Simulation summary

- YH2(111) [Fm-3m] on SnS(100) [Pnma]: r²SCAN+rVV10 shortest distance across 2.51 Å, interface dipole -0.541 eV
- GeAsSe(001) [Pnna] on Y2O3(110) [Ia-3]: r²SCAN+rVV10 work of separation 0.394 J/m², shortest distance across 2.65 Å, interface dipole 0.574 eV
- Li3P(10-11) [P63/mmc]/YSF(10-10) [P63/mmc] stack, coincidence cell 2: r²SCAN+rVV10 with HSE06 band edges valence offset (film less substrate) 2.72 eV, conduction offset (film less substrate) 0.476 eV
- Pt(111) [Fm-3m]/Bi2Se3(0001) [R-3m]: r²SCAN+rVV10 with HSE06 band edges (remark: this method failed a lab check: a barrier's change between two metals on one substrate) hole barrier 0.852 eV
- BeSe(110) [F-43m]/GdAlO3(110) [Pnma] stack, coincidence cell 3: r²SCAN+rVV10 with HSE06 band edges (remark: 4f levels left out) valence offset (film less substrate) 2.69 eV, conduction offset (film less substrate) -0.811 eV
- PdS(001) [P42/m]/MgTa2O6(100) [P42/mnm] stack: r²SCAN+rVV10 with HSE06 band edges valence offset (film less substrate) 3.43 eV, conduction offset (film less substrate) -0.132 eV
- In(101)/Sn-terminated Ti2SnC(0001) stack: r²SCAN+rVV10 work of separation 1.43 J/m², work of adhesion (at most twice the metal's surface energy) 1.03 J/m², contact angle 0 degrees, spacing 2.80 Å
- Cu6Sn5(100) [C2/c]/InP(110) [F-43m]: r²SCAN+rVV10 with HSE06 band edges (remark: this method failed a lab check: a barrier's change between two metals on one substrate) electron barrier 0.384 eV, hole barrier 0.998 eV
- Cu2ZnSiS4(010) [Pmn21]/KCl(100) [Fm-3m] stack, coincidence cell 2: r²SCAN+rVV10 with HSE06 band edges valence offset (film less substrate) 2.20 eV, conduction offset (film less substrate) -1.69 eV
- Hf2Sn in P63/mmc: DFT-r2SCAN density 12.35 g/cm³, energy above competing phases 65 meV/atom, cohesive energy 5.65 eV/atom, states at Fermi level 0.30 per eV per atom
- SnS2/PtTe2 van der Waals heterostructure: r²SCAN+rVV10 (remark: unreliable, as it has next to no gap) binding energy 13.5 meV/Å², spacing 3.60 Å, interface dipole 0.111 eV
- phosphorene/W0.5Mo0.5S2 van der Waals heterostructure: r²SCAN+rVV10 with HSE06 band edges electron barrier from the lower sheet into the upper 0.155 eV